Task: estimate the DFT-HSE06 result for ordered Ge$_{0.875}$Si$_{0.125}$ (P2$_{1}$/m, #11).
Answer: computed largest spacing between adjacent energy levels near the Fermi level 0.482 eV and computed highest occupied to lowest unoccupied eigenvalue gap 0.482 eV

Task: estimate the DFT-HSE06 result for TiSi$_{7}$C$_{8}$ (Cm, #8).
Answer: computed largest spacing between adjacent energy levels near the Fermi level 2.508 eV and computed highest occupied to lowest unoccupied eigenvalue gap 2.508 eV